compound & symmetry & functional & mean Bader effective charge Q$_{B}$ of Ni [e] & mean Bader effective charge Q$_{B}$ of C [e] & mean Bader effective charge Q$_{B}$ of H [e] & mean Bader effective charge Q$_{B}$ of S [e] \\
\hline
C12H16NiS8 & P1 & r2SCAN+rVV10 & 0.56 & -0.15 & 0.04 & 0.07 \\